{"compound": "Te1.111Si1.889N4", "space_group": "P63/m", "system": "random solid solution", "method": "r²SCAN", "remark": "The cell didn't keep the structure that is given, since its atoms moved up to 1.8 Å from their sites, so its values are those of a distorted form", "formation energy [eV atom⁻¹]": -0.25}
{"compound": "beta-KBiS2", "system": "Bi_{K} center, at the chemical potential limit most favorable to the defect", "method": "r²SCAN+rVV10 with HSE06 band edges", "remark": "further charges may be stable", "formation energy for E_F in the middle of the band gap [eV]": -0.60}
{"compound": "tetragonal Ag2MgSnS4", "space_group": "I-4", "system": "Al_{Sn} center, at the chemical potential limit most favorable to the defect", "method": "r²SCAN with HSE06 band edges", "formation energy for E_F in the middle of the band gap [eV]": 0.42}
{"compound": "MgSe0.375Te0.625", "space_group": "P63mc", "system": "random solid solution", "method": "r²SCAN+rVV10", "avg. NN spacing (Mg–Te) [Å]": 2.77, "avg. NN spacing (Mg–Se) [Å]": 2.60}
{"compound": "rhombohedral ZnInGaO4", "space_group": "R3m", "system": "Mg_{i} center, at the chemical potential limit most favorable to the defect", "method": "r²SCAN with HSE06 band edges", "remark": "further charges may be stable", "formation energy for E_F in the middle of the band gap [eV]": -0.07}
{"compound": "polar orthorhombic ZrO2", "system": "Nb_{Zr} center", "method": "r²SCAN with HSE06 band edges", "PL FWHM (300 K, hole capture, initial charge 0) [eV]": 0.64}
{"compound": "monoclinic YOF", "space_group": "P21/c", "system": "F_{i} center, at the chemical potential limit most favorable to the defect", "method": "r²SCAN with HSE06 band edges", "remark": "further charges may be stable", "defect formation energy ΔH_D,q (q = 0, E_F = E_V) [eV]": 2.00, "defect formation energy ΔH_D,q (q = -1, E_F = E_V) [eV]": 3.35}
{"compound": "monoclinic CaYAuTe3", "space_group": "P21/m", "system": "(10-1) face, top layer Ca, then Te", "method": "r²SCAN+rVV10", "outward relaxation of surface Ca atoms relative to the slab center [Å]": -0.67}
{"compound": "tetragonal ordered In0.75Al0.25Sb", "space_group": "I-42m", "system": "(101) face, top layer Sb, then In", "method": "r²SCAN+rVV10", "E_vac − E_F [eV]": 4.63}
{"compound": "orthorhombic Cu2ZnGeS4", "system": "Al_{Zn} center, at the chemical potential limit most favorable to the defect", "method": "r²SCAN with HSE06 band edges", "remark": "further charges may be stable", "defect formation energy ΔH_D,q (q = +1, E_F = E_V) [eV]": -0.18, "defect formation energy ΔH_D,q (q = 0, E_F = E_V) [eV]": 1.44, "defect formation energy ΔH_D,q (q = -1, E_F = E_V) [eV]": 2.90}
{"compound": "monoclinic Zn3Te2Se", "space_group": "Cc", "system": "(010) face, top layer Zn2TeSe, then Zn, from the bulk band edges", "method": "r²SCAN+rVV10", "VBM depth below vacuum [eV]": 5.48}
{"compound": "rhombohedral Sn4P3", "space_group": "R-3m", "system": "(10-11) face, top layer P, then Sn, Sn, P and Sn", "method": "r²SCAN", "outward relaxation of surface P atoms relative to the slab center [Å]": -0.05}